amorphous Al2O3 with 7.2 OH/nm², reaction [C2H2N3]* + Mo(CO)6 → [C2H2N3]Mo(CO)5* + CO at a full inhibitor layer of 1,2,4-triazole (bound by triazole + OH* → C2H2N3* + H2O; 2.7 per nm²), less one molecule per cell,, 1.11 nm² cell by r²SCAN+rVV10 (remark: not checked against measurements; an unconfirmed saddle; one patch of a glass that a learned potential made; the slab has a lower form) -> transition-state energy (relative to the separated reactants) 0.79 eV, activation barrier (from the adsorbed state) 1.44 eV
pristine W(110), reaction [C2H3O2]* + AlMe2(OiPr) → Me* + [C2H3O2]AlMe(OiPr)* (AlMe2(OiPr) = isopropoxodimethylaluminium) at a full inhibitor layer of acetic acid (bound by AcOH → C2H3O2* + ½ H2; 7.4 per nm²), less one molecule per cell,, 1.48 nm² cell by optB88-vdW//r²SCAN+rVV10 (remark: not checked against measurements) -> transition-state energy (relative to the separated reactants) 1.75 eV, activation barrier (from the adsorbed state) 2.32 eV, reaction energy (from the separated reactants to the adsorbed products) 1.06 eV
pristine Ru(0001), reaction HfCp(NMe2)3 → Hf(C5H5)(NMe2)2* + NMe2* (HfCp(NMe2)3 = (cyclopentadienyl)tris(dimethylamido)hafnium) at a full inhibitor layer of diethyl sulfide (bound by Et2S → C2H5S* + C2H5*; 2.5 per nm²), 1.57 nm² cell by r²SCAN+rVV10 (remark: not checked against measurements; from a constrained structure, not a true saddle; the inhibitors move aside, over an unknown barrier) -> transition-state energy (relative to the separated reactants) 1.61 eV, activation barrier (from the adsorbed state) 2.51 eV, shift of the transition-state energy by the inhibitor (inhibited less uninhibited surface, each at its best site) 4.09 eV
amorphous InGaZnO4 with 6.9 OH per nm², reaction O-H* + Ru(EtCp)2 → O-Ru(EtCp)* + EtCpH (Ru(EtCp)2 = bis(ethylcyclopentadienyl)ruthenium) at a full inhibitor layer of (dimethylamino)trimethylsilane (bound by SiMe3(NMe2) + H* → SiC3H9* + C2H7N; 3.4 per nm²), less one molecule per cell,, 1.16 nm² cell by optB88-vdW//r²SCAN+rVV10 (remark: not checked against measurements; one patch of a glass that a learned potential made; the slab has a lower form) -> transition-state energy (relative to the separated reactants) 3.04 eV, activation barrier (from the adsorbed state) 4.05 eV, shift of the transition-state energy by the inhibitor (inhibited less uninhibited surface, each at its best site) 2.72 eV, reaction energy (from the separated reactants to the adsorbed products) 1.70 eV, reaction energy (from the separated reactants to the separated products) 2.07 eV
amorphous Si3N4 surface with 4.3 NH2 nm⁻² and 4.3 NH nm⁻², reaction N-H* + Ta(NtBu)(NMe2)3 → N-Ta(NHtBu)(NMe2)3* (Ta(NtBu)(NMe2)3 = (tert-butylimido)tris(dimethylamido)tantalum), 1.16 nm² cell by r²SCAN+rVV10 (remark: this method missed its lab check on barriers; its edge-sharing tetrahedra may be unusually reactive; one patch of a glass that a learned potential made; the slab has a lower form) -> transition-state energy (relative to the separated reactants) -0.45 eV
amorphous SiO2 with 4.1 OH/nm², reaction O-H* + Hf(NO3)4 → O-Hf(NO3)3* + HNO3 at a full inhibitor layer of bis(dimethylamino)dimethylsilane (bound by SiMe2(NMe2)2 + H* → SiC4H12N* + C2H7N; 2.1 per nm²), 1.45 nm² cell by optB88-vdW//r²SCAN+rVV10 (remark: not checked against measurements; from a constrained structure, not a true saddle; one patch of a glass that a learned potential made; the slab has a lower form) -> transition-state energy (relative to the separated reactants) 0.02 eV, activation barrier (from the adsorbed state) 0.78 eV, shift of the transition-state energy by the inhibitor (inhibited less uninhibited surface, each at its best site) 0.54 eV
pristine Mo(110), reaction GaMe3 → GaMe2* + Me* (GaMe3 = trimethylgallium) at a full inhibitor layer of aniline (bound by aniline → C6H6N* + ½ H2; 2.6 per nm²), less one molecule per cell,, 1.54 nm² cell by optB88-vdW//r²SCAN+rVV10 (remark: not checked against measurements; from a constrained structure, not a true saddle) -> transition-state energy (relative to the separated reactants) -1.68 eV
hydroxylated monoclinic ZrO2(-111), with 4.5 bridging OH per nm², reaction MoCl5 → MoCl4* + Cl* at a full inhibitor layer of (dimethylamino)trimethylsilane (bound by SiMe3(NMe2) + H* → SiC3H9* + C2H7N; 3.0 per nm²), less one molecule per cell,, 1.33 nm² cell by optB88-vdW//r²SCAN+rVV10 (remark: not checked against measurements) -> transition-state energy (relative to the separated reactants) -1.48 eV, activation barrier (from the adsorbed state) 0.50 eV, shift of the transition-state energy by the inhibitor (inhibited less uninhibited surface, each at its best site) 1.25 eV
bare TiN(100), reaction Mo(PhEt)2 → Mo(PhEt)* + PhEt* (Mo(PhEt)2 = bis(ethylbenzene)molybdenum) at a full inhibitor layer of acetylacetone (enol) (bound by Hacac → C5H7O2* + ½ H2; 3.4 per nm²), less one molecule per cell,, 1.78 nm² cell by rev-vdW-DF2//r²SCAN+rVV10 (remark: not checked against measurements; from a constrained structure, not a true saddle) -> transition-state energy (relative to the separated reactants) 5.11 eV, shift of the transition-state energy by the inhibitor (inhibited less uninhibited surface, each at its best site) 4.90 eV
amorphous HfO2 with 6.7 OH/nm², reaction O-H* + HfCl4 → O-HfCl3* + HCl at a full inhibitor layer of ethanol (bound by EtOH + OH* → C2H5O* + H2O; 5.9 per nm²), less one molecule per cell,, 1.19 nm² cell by HSE06-D3(BJ)//r²SCAN+rVV10 (remark: not checked against measurements; one patch of a glass that a learned potential made) -> transition-state energy (relative to the separated reactants) 0.25 eV, activation barrier (from the adsorbed state) 1.07 eV, shift of the transition-state energy by the inhibitor (inhibited less uninhibited surface, each at its best site) 2.02 eV, reaction energy (from the separated reactants to the adsorbed products) 0.19 eV, reaction energy (from the separated reactants to the separated products) 0.34 eV
a-Si2N2O with NH2, OH and NH surface densities of 1.7, 3.4 and 3.4 nm⁻², reaction O-H* + Ru(tmm)(CO)3 → O-Ru(CO)3(tmm·H)* (Ru(tmm)(CO)3 = tricarbonyl(trimethylenemethane)ruthenium) at a full inhibitor layer of (dimethylamino)trimethylsilane (bound by SiMe3(NMe2) + H* → SiC3H9* + C2H7N; 2.5 per nm²), 1.18 nm² cell by optB88-vdW//r²SCAN+rVV10 (remark: not checked against measurements; from a constrained structure, not a true saddle; its edge-sharing tetrahedra may be unusually reactive; one patch of a glass that a learned potential made; the slab has a lower form) -> transition-state energy (relative to the separated reactants) 3.25 eV, activation barrier (from the adsorbed state) 3.86 eV, shift of the transition-state energy by the inhibitor (inhibited less uninhibited surface, each at its best site) 3.14 eV
fluorosilicate glass (SiOF) with 7% F (modelled as Si36F8O68), reaction Si-O + H2O → Si-OH + H-O of one molecule with one Si-O bond, at one 1.63 Å bond picked as typical, with the attacked Si bonded to 4 O, and the leaving O to 2 Si at an angle of 130° to the bond by rev-vdW-DF2 on r²SCAN+rVV10 geometries (remark: barely checked against measurements; the glass is a bond-switching model; probably about 0.2 eV too low, to judge by coupled cluster on molecules) -> transition-state energy (relative to the free gas and the empty glass) 1.40 eV, activation barrier (from the molecule's lowest state beside the bond) 0.98 eV
Cu2O(100) with 5.6 bridging OH per nm² (a model of copper's native oxide), reaction O-H* + HfCpCl3 → O-Hf(C5H5)Cl2* + HCl (HfCpCl3 = trichloro(cyclopentadienyl)hafnium), 1.43 nm² cell by HSE06-D3(BJ)//r²SCAN+rVV10 (remark: r2SCAN+rVV10 missed its lab check on barriers) -> transition-state energy (relative to the separated reactants) -0.88 eV
amorphous Ta2O5 with 4.7 OH per nm², reaction MoCl5 → MoCl4* + Cl* at a full inhibitor layer of ethanol (bound by EtOH + OH* → C2H5O* + H2O; 4.7 per nm²), 1.27 nm² cell by optB88-vdW//r²SCAN+rVV10 (remark: not checked against measurements; an unconfirmed saddle; one patch of a glass that a learned potential made; the slab has a lower form) -> transition-state energy (relative to the separated reactants) -0.31 eV, activation barrier (from the adsorbed state) 0.39 eV
glassy HfSiO4, reaction Hf-O + H2O → Hf-OH + H-O of one molecule with one Hf-O bond, at one 2.1 Å bond picked for a low transition state, with the attacked Hf bonded to 5 O, and the leaving O to 3 Hf at angles of 97° and 108° to the bond by rev-vdW-DF2 on r²SCAN+rVV10 geometries (remark: barely checked against measurements; a learned potential made the glass; probably about 0.2 eV too low, to judge by coupled cluster on molecules; the search is unsure in glasses with a metal; the attacked bond doesn't fully break) -> transition-state energy (relative to the free gas and the empty glass) -0.64 eV, activation barrier (from the molecule's lowest state beside the bond) 0.44 eV
bare Co(0001), reaction Hf(NMe2)4 → Hf(NMe2)3* + NMe2* (Hf(NMe2)4 = tetrakis(dimethylamido)hafnium) at a full inhibitor layer of acetylacetone (enol) (bound by Hacac → C5H7O2* + ½ H2; 2.7 per nm²), 1.47 nm² cell by rev-vdW-DF2//r²SCAN+rVV10 (remark: not checked against measurements; a structure isn't fully relaxed; from a constrained structure, not a true saddle) -> transition-state energy (relative to the separated reactants) 3.11 eV, activation barrier (from the adsorbed state) 3.72 eV